A Zn atom (bonded to 4 O; 3.80 Å from the defect) at an O vacancy (charge 0; the missing O was bonded to 3 In and 1 Ga; nearest metals Ga at 1.8 Å, In at 2.0 Å, In at 2.4 Å, In at 2.5 Å and Ga at 3.5 Å) in amorphous In-Ga-Zn oxide (In:Ga:Zn = 2:1:2) was studied in r²SCAN (remark: not checked against measurements; a learned potential made the glass; with the core hole its sign may differ), where its initial-state Zn 1s core-level binding energy shift relative to the Zn average in the defect-free film equals 0.30 eV and its change in the atom's initial-state Zn 1s binding energy on introducing the defect equals -0.03 eV.
one Ta atom on free-standing pristine monolayer 1H-WS2 was studied in RPBE on r2SCAN+rVV10 geometries (remark: not checked against measurements; a trap on the path costs more to leave; assumes that the spin changes freely), where its through-sheet diffusion barrier from where the atom lands equals 2.37 eV.
a polar o-phase (Pca21) Hf₀.₅Zr₀.₅O₂ (101) film with 8 layers of metal ions and vacuum on both sides (polar c axis, alternating Hf/Zr planes, F⁻ and H⁺ added to the positive and negative faces respectively, 1 of each per 37 Å² surface cell) was studied in r2SCAN+rVV10 (remark: not checked against measurements), where its ECoN in cation layer 1 (numbered from the positive face of the polarization) equals 5.1, its ECoN in cation layer 2 (numbered from the positive face of the polarization) equals 6.6, its ECoN in cation layer 3 (numbered from the positive face of the polarization) equals 6.8, its ECoN in cation layer 4 (numbered from the positive face of the polarization) equals 6.7, its ECoN in cation layer 5 (numbered from the positive face of the polarization) equals 6.8 and its ECoN in cation layer 6 (numbered from the positive face of the polarization) equals 6.8.
A Ga atom (bonded to 4 O; 3.16 Å from the defect) at an O vacancy holding one H (charge +1; as H on metal; the missing O was bonded to 2 In and 1 Ga; nearest metals Ga at 1.9 Å, In at 2.3 Å, In at 2.6 Å, Zn at 2.8 Å and In at 3.1 Å) in amorphous InGaZnO4 (cooled at 270 K/ps) was studied in HSE06 on r2SCAN geometries (remark: such values missed their lab check; a learned potential made the glass), where its C_Q (e²qQ/h) of ⁷¹Ga equals 17.9 MHz.
LuCl⁻ formation by electron attachment to gas-phase LuOCl with loss of a neutral oxygen atom was studied in r2SCAN-D4//ωB97X-D3(BJ) (remark: not checked against measurements), where its thermochemical threshold at 0 K equals 5.57 eV.
W substituting for Al at the Σ3 (112)[1-10] symmetric tilt grain boundary in CsCl-type RuAl (1.15 solute atoms per nm²) was studied in GGA-PBEsol (remark: not checked against measurements), where its E_seg at the most stable site vs. the same site type in bulk RuAl (negative if bound) equals -0.37 eV.
a pair of neutral He and Cr atoms in vacuum (lowest electronic state identified) was studied in scalar-relativistic r2SCAN, where its HOMO eigenvalue at an interatomic distance of 0.6 Å equals -5.26 eV, its HOMO eigenvalue at an interatomic distance of 0.7 Å equals -4.54 eV, its HOMO eigenvalue at an interatomic distance of 0.8 Å equals -4.30 eV, its HOMO eigenvalue at an interatomic distance of 0.9 Å equals -4.08 eV, its HOMO eigenvalue at an interatomic distance of 1 Å equals -3.90 eV and its HOMO eigenvalue at an interatomic distance of 1.1 Å equals -3.77 eV.
Within rev-vdW-DF2//r2SCAN+rVV10, benzaldehyde adsorbed on bare Cu2O(111) (coverage 0.81 per nm², intact) is found to have an adsorption energy, negative when adsorption is favourable of -1.24 eV.